Calculated properties

An O atom (bonded to 1 In, 1 Ga and 2 Zn; to 1 Ga and 2 Zn without the defect; 2.64 Å from the defect) at two interstitial H from a split H2 (charge 0; as one H on metal and a hydroxyl; the metals nearest to either H are Zn at 1.7 Å, Zn at 1.8 Å, Zn at 2.2 Å, In at 2.6 Å and In at 2.8 Å) in a-InGaZnO (In:Ga:Zn = 2:1:3) was studied in LAK on r²SCAN geometries (remark: such values missed their lab check; a learned potential made the glass), where its ¹⁷O quadrupole coupling constant (C_Q) equals -1.94 MHz.

(0001) cleavage through a layer of substitutional Cr on Ru sites in Ru (space group P6₃/mmc) (3.95 Cr per nm² or 1 per 4 primitive cells of the plane, neutral cell, cut between atomic planes 2.13 Å apart, with Cr on the relaxed surface after cleaving) was studied in r²SCAN (remark: r2SCAN probably overstates the clean faces' magnetism), where its partial charge on chromium from Bader analysis equals 0.77 e, its d_min(Cr-Ru) equals 2.631 Å, its height h_Cr above the highest host surface atom equals 0.07 Å and its μ(Cr) equals 2.86 μB.

gaseous CrO2Et2 (name: diethyldioxochromium) was studied in B2GP-PLYP-D3(BJ)//ωB97X-D3(BJ) (remark: not checked against measurements), where its electron affinity at the fixed neutral geometry equals 1.05 eV.

SiH₂Br₂(a) → SiH₂Br(a) + Br(a) on the Mo(321) facet was studied in rev-vdW-DF2 (remark: it probably has a faster way to split; the saddle is mainly another motion than the bond's breaking; further bonds break past the saddle), where its breaking Si-Br bond distance at the TS equals 2.31 Å, its magnitude of the TS imaginary frequency with the slab atoms held fixed equals 17 1/cm, its total net Bader charge of the adsorbed species in the TS geometry equals -0.17 e and its zero-point energy correction to the forward activation energy equals -0.03 eV.